DFT results

Within TM, Ta₃NbMo₂ (No. 139) (I4/mmm configuration, 56% heteroatomic pairs) is found to have an E_f of -0.11 eV atom⁻¹.